Calculations on MgZnO2 (Pmc21) with Sb on 12.5% of the Mg sites (2.6×10²¹ cm⁻³) (ordered alloy, periodic array of neutral dopants, at the undoped r2SCAN lattice, site symmetry m, no spin-orbit coupling) with TASK on r2SCAN geometries (remark: not checked against measurements; the host is distorted throughout the cell; another form is close in energy, and other methods may prefer it) yield a mean energy of the majority-spin Sb p level in the conduction band (above the valence band edge) of 5.22 eV, a bottom of the majority-spin Sb p level in the conduction band (above the valence band edge) of 4.14 eV, a top of the majority-spin Sb p level in the conduction band (above the valence band edge) of 6.78 eV, a filling of the majority-spin Sb p level in the conduction band of 0.0 % and a share on Sb of the majority-spin Sb p level in the conduction band of 41 %.